Simulation summary

β-gallium sesquioxide, C_O–Va_O pair, charge +1, spin 1/2, on the O site with 3 Ga at a mean 1.91 Å and the O site with 4 Ga at a mean 2.01 Å, about Cs symmetry, nucleus: Ga with 4 O at 1.84 to 1.88 Å, 3.17 Å from the atom with the most spin
functional: DD-PBE0 on HSE06 geometries
remark: this charge is never the stable one; the isotropic part lacks core polarization
isotropic hf interaction constant a of ⁶⁹Ga: -12.3 MHz
dipolar hyperfine coupling T(⁶⁹Ga) (A∥ = A_iso + 2T): 0.45 MHz

gallium mononitride, Hᵢ, charge 0, spin 1/2, about C3v symmetry, nucleus: Ga with 4 N at 1.94 to 1.95 Å, 4.06 Å from the atom with the most spin, mean of 3 alike
functional: r²SCAN on HSE06 geometries
remark: this charge is never the stable one; the isotropic part lacks core polarization; in a test radical the isotropic part was over 25% off the all-electron value
isotropic hf interaction constant a of ⁶⁹Ga: 91.2 MHz
dipolar hyperfine coupling T(⁶⁹Ga) (A∥ = A_iso + 2T): 7.06 MHz

indium gallium zinc oxide in P2/m, #10, Va_In–Hᵢ pair, Ga and Zn ordered in rows, charge -1, spin 1/2, on the In site with 6 O at a mean 2.19 Å, about Cs symmetry, nucleus: Ga with 5 O at 1.87 to 2.20 Å, 4.63 Å from the atom with the most spin, mean of 2 alike
functional: PBEsol on HSE06 geometries
remark: the isotropic part lacks core polarization
isotropic hf interaction constant a of ⁶⁹Ga: -9.19 MHz
dipolar hyperfine coupling T(⁶⁹Ga) (A∥ = A_iso + 2T): 0.45 MHz